Calculated properties

According to HSE, ordered CdS0.75Te0.25(11-20) surface in R3m (6.3 Å thick layer) has a calculated band gap of 2.41 eV.
At the GGA-PBEsol level, the neutral carbon self-interstitial (C_i) in GaTi8C4 in I4/m (26-site supercell, all Δμ = 0 relative to the elemental phases) shows an E_f of -0.39 eV.
According to r²SCAN, tungsten at the scandium position (WSc) in rock salt scandium monosulphide (1 of 16 replaced) has an a-axis lattice constant of 5.201 Å, an average nearest-neighbor distance at the 6-coordinate dopant site of 2.614 Å and a relative change in mean atomic volume of -0.510 %.
According to GGA-PBEsol, the (10-10) surface of Sc2ZrN3 in P-3m1 (5.5 Å film) has an average DOS within approximately ±0.2 eV of the Fermi level of 0.240 states/eV per atom.
At the r²SCAN level, V12Ge3As in Fm-3 shows an average DOS within approximately ±0.4 eV of the Fermi level of 1.107 states/eV per atom and an alloy formation enthalpy from the Pm-3n parent compounds V3Ge and V3As of -2.543 meV atom⁻¹.
At the r²SCAN level, Ag substituting for Mg in MgY4Ga3 in P4/mmm (1 in 4) shows an a-axis lattice constant of 5.089 Å, a unit-cell parameter c of 7.233 Å, an average nearest-neighbor distance at the 8-coordinate dopant site of 3.088 Å and a relative change in mean atomic volume of -0.510 %.
At the HSE level, a thin film exposing the (100) face of Ga2Ru2La2C (thickness: approx. 13 Å, indexing: ordered cell, substitution: Al for outermost Ga) shows a calculated band gap of 0.00 eV.
At the r²SCAN level, NiCo2W in I-4m2 shows a calculated band gap of 0.00 eV.